Y<sub>2</sub>Te<sub>2</sub>S, sheet, cell parameters taken from Bi<sub>2</sub>Te<sub>2</sub>S | HSE06 | ionization potential: 6.35 eV
Pt3TeS2Se3, sheet, +1% biaxial strain in its plane | PBEsol | ionization potential: 5.69 eV
AuBr (gold bromide), sheet, uniaxially strained in-plane by +3%, normal to a shortest lattice vector | WC | ionization potential: 5.17 eV
MoS<sub>2</sub> (molybdenum sulfide), sheet | HSE06 | ionization potential: 6.34 eV
PbS (lead sulfide), sheet, cell parameters taken from SnS | PBEsol (remark: doubtful) | ionization potential: 4.19 eV
SnGeBi<sub>4</sub>Se<sub>8</sub>, sheet | HSE06+D3(BJ) (remark: doubtful) | ionization potential: 5.93 eV
HfSnS<sub>4</sub> (hafnium tin sulfide), sheet | RPBE | ionization potential: 6.54 eV
SnGeO<sub>2</sub>, sheet | r2SCAN | ionization potential: 5.65 eV
WSe<sub>2</sub> (tungsten selenide), sheet | r2SCAN (remark: doubtful: the k-points may have missed a band edge, or a crossing of bands) | ionization potential: 5.10 eV
NiBrI, sheet | PBEsol (remark: doubtful) | ionization potential: 4.89 eV
InSbSTe2, sheet | HSE06 (remark: doubtful) | ionization potential: 5.92 eV
WMoTe<sub>4</sub> (tungsten molybdenum telluride), sheet, uniaxially strained in-plane by -1.5%, normal to a shortest lattice vector | PBE | ionization potential: 4.74 eV
Bi<sub>2</sub>Te<sub>3</sub> (bismuth telluride), sheet | PBE | ionization potential: 5.48 eV
In<sub>3</sub>AlGa<sub>2</sub>Se<sub>6</sub> (indium aluminum gallium selenide), sheet, biaxial strain ε<sub>∥</sub> = +4.8% | PW91 (remark: doubtful) | ionization potential: 5.65 eV
WMoSe<sub>4</sub> (tungsten molybdenum selenide), sheet, cell parameters taken from WMoS<sub>4</sub> | LDA | ionization potential: 5.33 eV
TlI (thallium iodide), sheet, biaxial strain ε<sub>∥</sub> = +1.5% | rev-vdW-DF2 | ionization potential: 5.48 eV
AlSb (aluminum antimonide), sheet | LDA | ionization potential: 5.21 eV
SnO (tin oxide), sheet, uniaxial strain of +3% parallel to the shortest primitive vector | PBEsol | ionization potential: 5.48 eV
GeSb<sub>2</sub>Te<sub>4</sub>, sheet | r2SCAN (remark: doubtful) | ionization potential: 4.67 eV
Sn<sub>3</sub>Se<sub>5</sub>S, sheet, biaxial strain ε<sub>∥</sub> = +2% | HSE06@PBE (remark: doubtful) | ionization potential: 6.65 eV
ZrTiS<sub>2</sub>Se<sub>2</sub>, sheet, uniaxial strain of +1% parallel to the shortest primitive vector | PBE | ionization potential: 5.53 eV
TlGaSSe, sheet | PBE (remark: doubtful) | ionization potential: 5.78 eV
GeS, sheet, uniaxially strained in-plane by -0.8%, normal to a shortest lattice vector | HSE06@PBE | ionization potential: 4.83 eV
Ge4SSeTe2, nanosheet, in-plane strain: +1%, biaxial | HSE06@PBE | ionization potential: 4.49 eV